Computed values

r²SCAN run on TiZn (Fd-3m, No. 227) finished: density = 5.95 g/cm³, E_hull (compound itself excluded from the hull) = 166 meV atom⁻¹, E_coh per atom = 3.17 eV/atom, N(EF) = 0.31 per eV per atom
r²SCAN run on Li5Ni3O8 (P2/m, No. 10) finished: formation energy per atom = -1.60 eV/atom